- Co in P63/mmc, in uniaxial strain normal to (11-20), lateral lattice held: r²SCAN (remark: not checked against measurements; the functionals may not fail in the same way; this functional wrongly puts hcp cobalt above fcc, which may make its peak early; in PBEsol an instability sets in before the peak; the crystal gives way abruptly) uniaxial-strain ideal strength σ_ideal at the first Cauchy stress maximum 10.6 GPa, engineering strain at the peak of the tensile stress–strain curve 4.5 %